Calculated properties

Q: What does r²SCAN+rVV10 give for a Ge atom (in GeH3; bonded to 3 H, and to Si and 2 Ni of the surface) of reacted GeH4 (split into GeH3 (on Ni and Si) and H (on Si)) on pristine (010) facet of Pnma NiSi (smallest lattice constant b) (adsorption density 0.89 nm⁻²) (remark: the thin slab distorts; the surface is metastable, as it has a lower form; other products may be lower)?
A: The shortest bond length Ge-H is 1.53 Å, the longest bond length Ge-H is 1.73 Å, the bond length Ge-Si (to the surface) is 2.38 Å, the shortest bond length Ge-Ni (to the surface) is 2.41 Å, the longest bond length Ge-Ni (to the surface) is 2.60 Å and the height above the adsorbate-free surface's top heavy atom is 1.8 Å.